Computed values

At the r²SCAN+U level, GaFe₈Zn₃O₁₆ (Pm, monoclinic) shows a bulk modulus of 185 GPa.
At the r2SCAN level, Al₂MnSe₂S₂ (C2, monoclinic) shows a bulk modulus of 42 GPa.
At the r2SCAN level, CoTa₄B (P4/mcc, tetragonal) shows a bulk modulus of 247 GPa.
According to r2SCAN, InNiGd (P6̄2m, hexagonal) has a bulk modulus of 90 GPa.